First-principles data

Ba3 Fe2 O9 Rh1 (P63mc) (temperature: 600 K) was studied in r²SCAN+U, where its lattice thermal conductivity along the a axis within a single 100 nm grain equals 1.6 W/(m·K), its b-axis lattice thermal conductivity of a single 100 nm grain equals 1.6 W/(m·K) and its lattice thermal conductivity along the c axis within a single 100 nm grain equals 1.4 W/(m·K). Al1 Ba3 Br1 S4 (Pnma) (temperature: 300 K) was studied in r²SCAN+rVV10, where its lattice thermal conductivity along the a axis within a single 100 nm grain equals 0.66 W/(m·K), its b-axis lattice thermal conductivity of a single 100 nm grain equals 0.81 W/(m·K) and its lattice thermal conductivity along the c axis within a single 100 nm grain equals 0.67 W/(m·K). Within r2SCAN, Ag1 Cu1 Ga2 O4 (P-6m2) (temperature: 300 K) is found to have a lattice thermal conductivity along the a axis within a single 100 nm grain of 13 W/(m·K), a b-axis lattice thermal conductivity of a single 100 nm grain of 13 W/(m·K) and a lattice thermal conductivity along the c axis within a single 100 nm grain of 13 W/(m·K). BaTeS3 (Pnma) (at 300 K) was studied in r²SCAN+rVV10, where its lattice thermal conductivity along the a axis within a single 100 nm grain equals 0.67 W/(m·K), its b-axis lattice thermal conductivity of a single 100 nm grain equals 0.67 W/(m·K) and its lattice thermal conductivity along the c axis within a single 100 nm grain equals 0.59 W/(m·K). Fe1 Mg2 O4 (Cmmm) (temperature: 300 K) was studied in r²SCAN+U, where its lattice thermal conductivity along the a axis within a single 100 nm grain equals 9.7 W/(m·K), its b-axis lattice thermal conductivity of a single 100 nm grain equals 9.1 W/(m·K) and its lattice thermal conductivity along the c axis within a single 100 nm grain equals 29 W/(m·K). AgIn5S8 (P-42m) (at 600 K) was studied in r²SCAN+rVV10, where its lattice thermal conductivity along the a axis within a single 100 nm grain equals 1.1 W/(m·K), its b-axis lattice thermal conductivity of a single 100 nm grain equals 1.1 W/(m·K) and its lattice thermal conductivity along the c axis within a single 100 nm grain equals 0.37 W/(m·K). Within r2SCAN, Mg2VO3(PO4) (Cm) (at 300 K) is found to have a lattice thermal conductivity along the a axis within a single 100 nm grain of 2.4 W/(m·K), a b-axis lattice thermal conductivity of a single 100 nm grain of 2.2 W/(m·K) and a lattice thermal conductivity along the c axis within a single 100 nm grain of 2.5 W/(m·K). Within r2SCAN, LaAu2O4 (C2/c) (at 300 K) is found to have a lattice thermal conductivity along the a axis within a single 100 nm grain of 5.2 W/(m·K), a b-axis lattice thermal conductivity of a single 100 nm grain of 5.3 W/(m·K) and a lattice thermal conductivity along the c axis within a single 100 nm grain of 5.1 W/(m·K). Within r2SCAN, Ge1 Mg2 N4 Sn1 (Pmn21) (temperature: 300 K) is found to have a lattice thermal conductivity along the a axis within a single 100 nm grain of 21 W/(m·K), a b-axis lattice thermal conductivity of a single 100 nm grain of 9.6 W/(m·K) and a lattice thermal conductivity along the c axis within a single 100 nm grain of 16 W/(m·K). CaMn2PN (Cmcm) (at 600 K) was studied in r2SCAN, where its lattice thermal conductivity along the a axis within a single 100 nm grain equals 4.0 W/(m·K), its b-axis lattice thermal conductivity of a single 100 nm grain equals 3.5 W/(m·K) and its lattice thermal conductivity along the c axis within a single 100 nm grain equals 4.8 W/(m·K). Within r²SCAN+rVV10, GaS (R3m) (at 300 K) is found to have a lattice thermal conductivity along the a axis within a single 100 nm grain of 18 W/(m·K), a b-axis lattice thermal conductivity of a single 100 nm grain of 18 W/(m·K) and a lattice thermal conductivity along the c axis within a single 100 nm grain of 0.95 W/(m·K). Within r²SCAN+U, PbNi(SeO3)2 (Cmc21) (at 300 K) is found to have a lattice thermal conductivity along the a axis within a single 100 nm grain of 1.6 W/(m·K), a b-axis lattice thermal conductivity of a single 100 nm grain of 1.2 W/(m·K) and a lattice thermal conductivity along the c axis within a single 100 nm grain of 0.55 W/(m·K).